Simulation summary

DFT (LDA) gives TiMo$_{2}$Se$_{6}$ [P3m1, No. 156] ((0001) plane strained biaxially by -0.5%) a volume of 19.6 Å³ per atom.
vdW-DF2 gives AlInSbBi [Pmm2] (-1.6% biaxial strain in the (010) plane) a volume of 37.1 Å³ per atom.
DFT (LDA) gives MgPt2In [I4/mmm] (-3% biaxial strain in the (001) plane) a volume of 15.5 Å³ per atom.
DFT-r2SCAN gives CdIrF$_{6}$ [R$\bar{3}$, No. 148] a volume of 14.0 Å³ per atom.
TM gives CsScSTe [R3m] a volume of 29.9 Å³ per atom.
HISS+SOC gives BAl$_{3}$SbAs$_{3}$ [P3m1, No. 156] a volume of 21.8 Å³ per atom.
DFT-r2SCAN predicts that SrMoF$_{6}$ [C2/m, No. 12] ((100) plane strained biaxially by +0.75%) (remark: doubtful: it relaxed to a cell whose proportions differ from the given one's by over 8%) has a volume of 14.2 Å³ per atom.
DFT-PBEsol predicts that C2GeSi2 [R-3m] has a volume of 13.3 Å³ per atom.